Computed values

Cl₂HfS₂ (P1̄) by rVV10 -> bulk modulus B 28 GPa
AlGa₆N₇ (R3m) by PET-MAD-S 1.6 (machine-learned potential) -> bulk modulus B 192 GPa